Calculated properties

Formula, Space group, Case, Method, Remark, Result
amorphous Ga-Zn oxide (Ga:Zn = 1:2), -, "O atom (bonded to 1 Ga and 3 Zn; to 2 Ga and 2 Zn without the defect; 2.85 Å from the defect) at an O vacancy (charge +2; the missing O was bonded to 3 Zn; nearest metals Zn at 2.1 Å, Zn at 2.7 Å, Zn at 2.7 Å, Ga at 3.2 Å and Zn at 3.3 Å)", LAK on r2SCAN geometries, such values missed their lab check; a learned potential made the glass; includes a lasting rearrangement of the glass, NQCC C_Q for ¹⁷O 1.97 MHz
amorphous In-Ga-Zn oxide (In:Ga:Zn = 1:1:2), -, "O atom (bonded to 2 Ga and 1 Zn; 3.14 Å from the defect) at an O vacancy holding one H (charge -1; as H on metal; the missing O was bonded to 2 Ga and 1 Zn; nearest metals Ga at 1.5 Å, Ga at 1.7 Å, Zn at 2.1 Å, Zn at 3.2 Å and Zn at 3.4 Å)", LAK on r2SCAN geometries, "such values missed their lab check; a learned potential made the glass; metals trap two of the electrons, and in HSE06 such forms are almost never as stable as charge +1", NQCC C_Q for ¹⁷O 4.70 MHz
"gallium zinc oxide (amorphous, 2 Ga per 1 Zn)", -, "O atom (neighbours Ga at 1.83 Å (which has 3 O), Zn at 1.90 Å (4 O), Zn at 1.97 Å (4 O); 1.8 Å from the defect) at an O vacancy with one H 3.5 Å away (charge -1; as H on metal; the missing O was bonded to 2 Ga and 1 Zn; the metals nearest to the vacant site are Ga at 1.3 Å, Ga at 1.8 Å, Zn at 2.1 Å, Ga at 3.2 Å and Ga at 3.5 Å)", r2SCAN ΔSCF, "not checked against measurements; a learned potential made the glass; metals trap two of the electrons; without the cell's charged background, about 0.2 eV higher per unit of positive charge", ΔBE(O 1s) relative to the O mean in the defect-free film -1.25 eV
"N_3≡Sb configuration, Sb substituting for the dangling-bond Si, near the interface of Si3N4 on the polar GaN faces", -, "5.1 Å into amorphous Si3N4 from interface 2 (N face, (000-1), of GaN)", HISS, one site in one model; the same calculation in HSE06 missed its lab check, "trap energy E_T − E_V for the 0/-1 transition, with respect to the GaN valence band 3.12 eV; trap energy E_T − E_V for the -1/-2 transition, with respect to the GaN valence band 3.85 eV"
Pt(111) (clean surface), -, "ordered monolayer of the carboxylic acid C19H38O2 (R-COOH → RCOO* + ½ H2, R = octadecyl), 5 molecules per square nanometre, with 1 in the computational cell", rev-vdW-DF2, this kind of calculation missed its lab check; such changes were mostly too negative, work function change upon coating -2.19 eV
alpha-beryllium oxide, -, "O vacancy (VO), M_tot = 1 μ_B at q = +1, M_tot = 0 μ_B at q = 0", DD-r2SCAN, -, configuration-coordinate difference ΔQ between the q = +1 and q = 0 equilibrium geometries 1.44 amu^½ Å; maximum atomic displacement between charge states +1 and 0 0.27 Å
gallium antimonide, F-43m, "uniaxial strain ⊥ (100), zero transverse strain", DFT (r2SCAN), -, deformation energy ΔE at 36% strain in tension 630.1 meV per atom; deformation energy ΔE at 39% strain in tension 703.9 meV per atom; deformation energy ΔE at 42% strain in tension 775.8 meV per atom
niobium, Im-3m, "under (110)[1-10] shear, all other stress components relaxed", DFT (r2SCAN), past the first instability in r2SCAN, interatomic distance of the Nb-Nb neighbours stretched most by the load at 22.8% strain in shear 3.697 Å; interatomic distance of the Nb-Nb neighbours stretched most by the load at 24.5% strain in shear 3.731 Å
(100)-oriented TiN with 8.4 × 10¹⁴ hydrogen atoms/cm² added to its bare surface, -, "recoil ejection of TiH from the surface, outward normal recoil of the whole TiH group, 4 Ti-N and 1 Ti-H bonds to the surface, Ti 2.78 Å below the highest atom, 0.71 nm² cell at 0 K", DFT (r2SCAN), not checked against measurements, energy to remove a neutral TiH fragment to infinity without any relaxation 7.80 eV
rutile SnO2, P42/mnm, "In on Sn's site, net spin 2 μB at charge +1 and 1 μB at charge 0", DD-r2SCAN, -, configuration-coordinate difference ΔQ between the q = +1 and q = 0 equilibrium geometries 3.50 amu^½ Å; maximum atomic displacement between charge states +1 and 0 0.18 Å
alpha-Al2O3, R-3c, "Hf on Al's site next to interstitial H, charge +1, spin 1/2, about C1 symmetry, nucleus: O with 3 Al at 1.86 to 1.99 Å, 1 Hf at 2.00 Å and 1 H at 2.10 Å, 2.1 Å from the atom with the most spin, mean of 2 alike", hybrid DFT (HSE06), "this charge is never the stable one; the sign means little, as η is near 1", C_Q(¹⁷O) 2.26 MHz; η 0.91
"silanol-terminated SiO2 (α-cristobalite, (101) face) with 4.9 single ≡Si–OH sites per nm²", -, "surface O atom (bonded to H and Si, and to V of the adsorbate; level with the adsorbate-free surface's top heavy atom) beside the adsorbed product of the step O-VO(OiPr)2* + H → O-VO(OiPr)(OCMe2)* + H2 (earlier: VO(OiPr)3 binds at O-H and loses OiPr as iPrOH), areal coverage of 0.61 per square nanometer", HSE06 ΔSCF on r2SCAN+rVV10 geometries, "its lab check passed, but had no case like this; the product may have lower forms", "E_B(O 1s) (adsorbate-free surface E_vac = 0, calibrated to one experimental line) 539.11 eV; XPS chemical shift of O 1s from the substrate component 1.16 eV"
reactant complex of the gas-phase ligand exchange Hf(N(CH3)2)3Cp + SiH2Cl2 → Hf(N(CH3)2)2CpCl + SiH2ClN(CH3)2, -, spin multiplicity 1, ωB97X-D3(BJ), -, entropy relative to the separated reactants at 298 K and 1 bar -222.8 J/(mol K); r(Hf–Si) for the extra bond linking the two reactants 3.09 Å; bond order (Mayer) of the additional Hf···Si bonding interaction between the reactants 0.19; r(Hf–H) for the extra bond linking the two reactants 2.03 Å; bond order (Mayer) of the additional Hf···H bonding interaction between the reactants 0.36; net Hirshfeld charge on the first reactant moiety 0.26 e
tantalum, P42/mnm, migration of the H interstitial, DFT (r2SCAN), this method missed its lab check on activation energies, E_m along [001] (no ZPE) 0.49 eV; energy barrier to diffusion along [001] with zero-point correction 0.47 eV
zincblende zinc sulfide, -, "Al–vacancy complex (AlZn–VS), in the q = -1 charge state", DFT (r2SCAN), -, "Q_Zn (Bader, single atom at r = 1.8 Å from the defect centre) 0.29 e; Zn Bader charge averaged over 2 atoms located 2.6 Å from the center of the defect 0.53 e; Q_S (Bader, single atom at r = 2.8 Å from the defect centre) -1.13 e; S Bader charge averaged over 2 atoms located 3.0 Å from the center of the defect -1.16 e; S Bader charge averaged over 4 atoms located 3.7 Å from the center of the defect -0.94 e; Zn Bader charge averaged over 2 atoms located 3.9 Å from the center of the defect 0.93 e"
SiH3SiH2SiH2 adsorbed on Si-terminated Mo3Si(110) precovered with 14.8 F per nm², -, supercell area of 1.35 nm², RPBE//rev-vdW-DF2, the same calculation in rev-vdW-DF2 missed its lab check on clean surfaces; the surface itself rearranges; the layer rearranges into a lower form than its reference; the layer has a lower arrangement that the search missed; may include a further rebuilding of the surface, E_form using SiH4 gas and H2 gas as references 0.97 eV